DFT results

Within r²SCAN+rVV10//rev-vdW-DF2, the surface reaction MoO$_2$Cl$_2$(ads) + H(ads) → MoO$_2$Cl(ads) + HCl(ads) on Mo(110) bearing 5.3 preadsorbed H per nm² (slab area 1.12 × 10⁻¹⁴ cm² per cell) (remark: the same calculation in rev-vdW-DF2 missed its lab check on clean surfaces' barriers; it may split as it lands; only an estimate, as no saddle converged) is found to have an activation barrier from the separately adsorbed reactants of 3.13 eV.
Within optB88-vdW//rev-vdW-DF2, the reaction CCH2CH2CCCH2CHC* + O* → CCH2CH2CCCHCHC* + OH* on Ir(111) (remark: the same calculation in rev-vdW-DF2 missed its lab check; a much lower path may exist) is found to have an activation barrier from the separately adsorbed reactants of 1.48 eV.
Within rev-vdW-DF2, the reaction SiCH3* + H* → CH4* + Si* on Si-terminated MnP-type RhSi(011) (axes b < a < c) (remark: this method missed its lab check) is found to have an activation barrier from the separately adsorbed reactants of 1.74 eV.
the elementary step RuHOF$_3$* + H* → RuOF$_3$* + H$_2$* on Ru(0001) was studied in r²SCAN+rVV10//rev-vdW-DF2 (remark: the same calculation in rev-vdW-DF2 missed its lab check; further bonds break past the saddle), where its activation barrier from the separately adsorbed reactants equals 0.92 eV.